Calculated properties

Crystal	Symmetry	Case	Method	Remark	Result
rhombohedral InGa2BAs4	R3m	Hg atom occupying an In lattice site, 1-in-4 replacement	AM05	-	electronic density of states near the Fermi level (within about 0.4 eV) 0.092 states/eV per atom
tetragonal VW2GeSi5	I4mm	(110) facet, 6.8 Å thick film	HSE06	-	E_vac − EF 4.3 eV
monoclinic barium carbonate	-	-	PBE0	-	calculated largest spacing between adjacent energy levels near the Fermi level 7.034 eV; calculated highest occupied to lowest unoccupied eigenvalue gap 7.034 eV
orthorhombic Ba3SiI2	Fddd	(010) facet, 6.9 Å thick film	PBEsol	-	ionization potential 2.6 eV
tetragonal BaAg2F8	I422	Au atom occupying an Ag lattice site, 1-in-6 replacement	r2SCAN	-	calculated largest spacing between adjacent energy levels near the Fermi level 1.800 eV; calculated highest occupied to lowest unoccupied eigenvalue gap 1.800 eV
monoclinic Ru3PtPd2Si3	Pm	neutral Ru-on-Si antisite defect (site 3 of 3), 36-atom cell, μi = μi(pure element)	r2SCAN	-	E_f 3.1 eV
monoclinic Sc3In3Ga2N8	C2/m	neutral In vacancy (site 1 of 2), 48-atom supercell	PBEsol	doubtful: the moment doesn't fit the electron count, so bands are partly filled on this k-mesh	net spin magnetic moment per cell 2.205 Bohr magnetons; largest atomic spin magnetic moment 0.260 Bohr magnetons
Zr2AlN	R-3m	neutral Zr vacancy, 52-atom cell, from the pure elements	PET-OMAD-S (machine-learned potential)	-	E_f 3.4 eV
monoclinic In2Al2BAs3P2	Cm	-	PBEsol	-	cell volume per atom 21 A^3/atom
orthorhombic CuAgZnBr4	P222	-	r2SCAN	-	electron effective mass 0.28 m_e
cubic PdTl2F6	Fm-3m	(110) facet, 9.0 Å thick film	HSE03	-	calculated electronic band gap 3.5 eV
TiNbGaAl	Pmmm	Sn substituting for Al, 1 in 8	r2SCAN+SOC	-	electronic density of states near the Fermi level (within about 0.4 eV) 0.513 states/eV per atom